Ti2WMoCo8 (space group P3m1), +5.4% shear deformation between [0001] and [1-100] / optPBE-vdW / density of states within about 0.4 eV of the Fermi level 1.496 states/eV per atom / spin polarisation near the Fermi level -17.43 % / largest spin moment on one atom 1.020 μB
W5MoN6 (space group P3m1) / BEEF-vdW / density of states within about 0.4 eV of the Fermi level 0.699 states/eV per atom
ReW3S4Te4 (space group Pm) / rev-vdW-DF2 / density of states within about 0.4 eV of the Fermi level 0.239 states/eV per atom
W2Co3NiSi6 (space group R3m) / PBEsol / density of states within about 0.4 eV of the Fermi level 0.479 states/eV per atom
Fe2Pd6Au (space group Fmmm), collinear AFM, moments changing sign from one (010) plane to the next / r2SCAN-L / density of states within about 0.4 eV of the Fermi level 0.788 states/eV per atom / largest spin moment on one atom 3.180 μB
Cu9AuSn2 (space group P4/mmm), on the lattice of Pd9AuSn2 / HISS / density of states within about 0.4 eV of the Fermi level 0.259 states/eV per atom
CaLaY2Te4 (space group Imma), 46% unlike-species pairs, Imma ordering / r2SCAN / density of states within about 0.4 eV of the Fermi level 0.526 states/eV per atom / energy relative to the P2/m order 0.002 meV/atom
CaCoNiSi2 (space group I-4) / PBEsol / density of states within about 0.4 eV of the Fermi level 0.599 states/eV per atom / spin polarisation near the Fermi level 0.36 % / largest spin moment on one atom 0.260 μB / energy relative to the I-4m2 order -9.182 meV/atom
URe2 (space group Cmcm) / PBEsol / density of states within about 0.4 eV of the Fermi level 1.607 states/eV per atom
In3B5N6As2 (space group Pmm2) / vdW-DF-cx / density of states within about 0.4 eV of the Fermi level 0.331 states/eV per atom
Sc8ZrN6 (space group R-3), at 1.5 GPa / TASK / density of states within about 0.4 eV of the Fermi level 0.335 states/eV per atom
PtNi6AgAl8 (space group Cmmm) / PBEsol / density of states within about 0.4 eV of the Fermi level 0.377 states/eV per atom
CrZn12 (space group Im-3) / optB88-vdW (remark: not the ground state) / density of states within about 0.4 eV of the Fermi level 0.418 states/eV per atom / spin polarisation near the Fermi level 0.27 % / largest spin moment on one atom 2.602 μB
TaW3Se8 (space group Imm2), ε_[100] = +1.5%, uniaxial / GFN1-xTB (tight binding) / density of states within about 0.4 eV of the Fermi level 0.347 states/eV per atom / energy relative to the unstrained cell 2.130 meV/atom / uniaxial stress, positive in tension 2.380 GPa
Fe2AgGa3 (space group P4/mmm), spin-polarized, FM / PBEsol / density of states within about 0.4 eV of the Fermi level 0.811 states/eV per atom / spin polarisation near the Fermi level -33.43 % / largest spin moment on one atom 0.431 μB
Ta4WTe10 (space group R3m) / r2SCAN+rVV10 / density of states within about 0.4 eV of the Fermi level 0.552 states/eV per atom